DFT results

SG4 gives the neutral S vacancy (site 3 of 5) in a sheet of Pt3TeS5 (27 atoms per supercell, pure elements as reference) (remark: doubtful: it includes the strain energy of another functional's geometry) a formation enthalpy of 1.97 eV. mBEEF gives a neutral Ni-on-Ge antisite defect in Ni5Ge2 [Cccm, no. 66] (supercell of 28 atoms, under nickel-rich conditions) (remark: doubtful: it includes the strain energy of another functional's geometry) a formation enthalpy of 0.80 eV.